Computed values

crystal, system, method, remark, lowest of the three local vibrational mode (LVM) frequencies of F in the frozen host [cm-1], "ν2 of F (fixed host, ν1 ≤ ν2 ≤ ν3) [cm-1]", highest of the three F vibrational frequencies with host atoms fixed [cm-1]
an extra F atom in amorphous Ti42C17N41, "in one cell, at the most stable site, with nearby atoms Ti 2.06, Ti 2.10, Ti 2.20 Å away", r2SCAN, "a most stable site has a host atom moved to another place, and a lower one may have been missed; a learned potential made the glass", 212, 294, 408